Co2Ir(11-20) in P-6m2 (thickness t = 3.9 Å) was studied in HSE06 (remark: not the ground state), where its density of states within about 0.2 eV of the Fermi level equals 0.232 states/eV per atom.

A (100)-oriented slab of Ga3ZnY (approximately 8 Å thick, with Al on the outermost Ga sites) was studied in r2SCAN (remark: doubtful), where its density of states within about 0.2 eV of the Fermi level equals 0.296 states/eV per atom.

Within HSE06, SnFeMn2(110) in F-43m (thickness t = 6.3 Å) is found to have a density of states within about 0.2 eV of the Fermi level of 0.357 states/eV per atom, a spin polarisation near the Fermi level of -19.24 % and a largest spin moment on one atom of 4.320 μB.

Within r2SCAN, the (100) surface of TiPt7 in I4/mmm (3.9 Å film) (remark: doubtful) is found to have a density of states within about 0.2 eV of the Fermi level of 1.135 states/eV per atom.

Within r²SCAN+D3(BJ)-ATM+SOC, Bi2La3Te in Immm is found to have a density of states within about 0.2 eV of the Fermi level of 0.380 states/eV per atom.

Within r²SCAN+D3(BJ), a two-dimensional crystal of TiSe2 in P6_3/mmc (2-layer slab) is found to have a density of states within about 0.2 eV of the Fermi level of 0.370 states/eV per atom.

Within PBEsol, the (100) surface of LaRhPdSi2 in I-4m2 (8.3 Å film) is found to have a density of states within about 0.2 eV of the Fermi level of 0.506 states/eV per atom.

The (101) surface of PdFeOTe in P4/nmm (3.5 Å film) was studied in PBEsol (remark: doubtful: the cells may differ in a second way, such as a distortion that only some of them made, so their differences needn't come from the stated change), where its density of states within about 0.2 eV of the Fermi level equals 0.852 states/eV per atom, its spin polarisation near the Fermi level equals -31.74 % and its largest spin moment on one atom equals 2.826 μB.

The (010) surface of MgZr3Pt2PdIn2 in Amm2 (19.6 Å film) was studied in PBEsol, where its density of states within about 0.2 eV of the Fermi level equals 0.721 states/eV per atom.

A (100)-oriented slab of MoW3C4 (thickness ≈ 7 Å, indexed as {11-20} in the underlying hexagonal cell, V substituted for the outermost Mo) was studied in PBEsol (remark: doubtful), where its density of states within about 0.2 eV of the Fermi level equals 0.517 states/eV per atom.

The (101) surface of V4WRu in P4/mmm (11.3 Å film) was studied in HSE06, where its density of states within about 0.2 eV of the Fermi level equals 0.503 states/eV per atom.

Within SOGGA, Fe2USi2(100) in I4/mmm (thickness t = 7.8 Å) (remark: doubtful) is found to have a density of states within about 0.2 eV of the Fermi level of 1.238 states/eV per atom, a spin polarisation near the Fermi level of 52.65 % and a largest spin moment on one atom of 1.724 μB.

AlAg2(001) in C2/c (thickness t = 9.2 Å) was studied in PBEsol, where its density of states within about 0.2 eV of the Fermi level equals 0.357 states/eV per atom.

Within optB88-vdW, LaTaGe in P4/nmm is found to have a density of states within about 0.2 eV of the Fermi level of 0.749 states/eV per atom.

Within r2SCAN, the (110) surface of Sr2In3Bi2 in C2/m (14.2 Å film) (remark: doubtful: this method may have relaxed the cell to another structure than the given one) is found to have a density of states within about 0.2 eV of the Fermi level of 0.285 states/eV per atom.

NbTiZrN3(010) in C2/c (thickness t = 14.0 Å) was studied in PBEsol, where its density of states within about 0.2 eV of the Fermi level equals 0.410 states/eV per atom.